Task: estimate the rev-vdW-DF2 result for CHCHC on O/Rh(111) at an O precoverage of 7.9 atoms/nm² (1.01 nm² cell) (remark: the layer rearranges into a higher form than its reference, and a lower one may exist; the search may have missed a lower arrangement of the layer).
Answer: shortest C–Rh bond length between adsorbate and surface 1.94 Å, maximum C–C bond distance in the adsorbate 1.43 Å and C–H bond distance in the adsorbate 1.10 Å